Simulation summary

At the OFR2 level, V3Rh2Pt (P4/mmm) shows an average volume per atom of 13.5 Å³ per atom.
At the MS1 level, FeCr3W2 (Amm2, No. 38) shows an average volume per atom of 12.8 Å³ per atom.
According to r²SCAN, Al3GaInSb5 (Imm2, No. 44) has an average volume per atom of 30.4 Å³ per atom.
According to PBEsol, Be4Na4AsP3 (I4mm, No. 107) (at 9 GPa) has an average volume per atom of 14.0 Å³ per atom.
At the PBEsol level, NiAuP (P4/nmm, No. 129) shows an average volume per atom of 14.0 Å³ per atom.
According to HSE06, BiAuOSe (Cmme) has an average volume per atom of 19.5 Å³ per atom.
According to AM05, PdV3Ti2 (R-3m, No. 166) has an average volume per atom of 14.6 Å³ per atom.
According to r²SCAN, FeCo2InGa3 (C2/m) (remark: doubtful) has an average volume per atom of 14.4 Å³ per atom.